First-principles data

Calculations on a (11-20)-oriented trigonal RbPtO6I surface (P312) (7.8 Å film) with HSE06 yield a theoretical band gap Eg of 2.14 eV.